First-principles data

formula & space group & theory & density of states within about 0.2 eV of the Fermi level [states/eV per atom] \\
\hline
tetragonal Pt$_4$Cu$_2$InGa intermetallic & I4/mmm & r2SCAN & 0.228 \\